DFT results

Crystal & Functional & Result \\
\hline
CHA-type SiO2 with 6 CF2 bridges & PBE perturbation theory for the electronic part and Born charges, with r2SCAN-D4 force constants & static permittivity 3.15 \\
ZIF built from Zn nodes and linkers having H in position 2 and Cl in positions 4 and 5 & PBE perturbation theory with r2SCAN-D4 force constants & static permittivity 2.35 \\
ZIF built from Mg nodes and linkers having Br in position 2 and F in positions 4 and 5 & the DFT code (rVV10) & static permittivity 2.18; density 1.50 g/cm³; largest sphere that fits 10.4 Å \\